Calculated properties

Task: estimate the r2SCAN meta-GGA result for a Zn atom (bonded to 4 O; 3.26 Å from the defect) at an O vacancy holding two H (charge 0; as two H on metals; the missing O was bonded to 4 Zn; nearest metals Zn at 1.6 Å, Zn at 2.1 Å, Zn at 2.1 Å, Zn at 2.7 Å and Zn at 3.5 Å) in amorphous Ga-Zn oxide (Ga:Zn = 1:5) (remark: not checked against measurements; a learned potential made the glass; includes a lasting rearrangement of the glass; with the core hole its sign may differ).
Answer: initial-state Zn 1s binding-energy shift (relative to its element's mean in the defect-free film) -0.13 eV and initial-state Zn 1s binding-energy shift (relative to the same atom without the defect) 0.07 eV

Q: What does r2SCAN meta-GGA give for a Zn atom (neighbours O at 1.92, 1.94, 1.98 and 2.05 Å; nearest metal Zn at 2.96 Å; 3.49 Å from the defect) at interstitial H (charge +1; as a hydroxyl; nearest metals Zn at 2.5 Å, In at 2.6 Å, Zn at 2.6 Å, Zn at 2.6 Å and In at 3.0 Å) in amorphous In-Zn oxide (In:Zn = 1:2) (remark: not checked against measurements; a learned potential made the glass; includes a lasting rearrangement of the glass; without the cell's charged background, about 0.2 eV higher per unit of positive charge; with the core hole its sign may differ)?
A: The initial-state Zn 1s binding-energy shift (relative to its element's mean in the defect-free film) is -0.19 eV and the initial-state Zn 1s binding-energy shift (relative to the same atom without the defect) is -0.26 eV.